DFT results

Task: estimate the SCAN+rVV10 result for a neutral Cu vacancy (next to 10 Cu and 2 Rh) in rhombohedral Rh-Cu compound RhCu₅ [R32] (24-atom cell, Cu-rich) (remark: doubtful: it includes the strain energy of another functional's geometry).
Answer: defect formation energy 1.3 eV

Q: What does DFT-HSE06 give for a neutral Te vacancy in monoclinic K₂Cd₂STe₂ [C2/m] (28-atom cell, from the pure elements)?
A: The defect formation energy is 2.5 eV.

Q: What does DFT-r2SCAN give for a neutral Cl-on-Tl antisite in orthorhombic Tl₂PdClBr₃ [Amm2] (28-atom cell, from the pure elements)?
A: The defect formation energy is 2.9 eV.

Q: What does DFT-HSE06 give for a neutral O vacancy (next to 2 In and 1 Tl) in monoclinic potassium thallium indium oxide (K₂TlInO₄) [P2/m] (32-atom cell, from the pure elements) (remark: doubtful: it includes the strain energy of another functional's geometry)?
A: The defect formation energy is 3.2 eV.